Calculated properties

ThSiS [#139], Al substitutional on Si (Al_Si), 1 out of 10 by MACE-MPA-0 (machine-learned potential) → substitutional energy 0.64 eV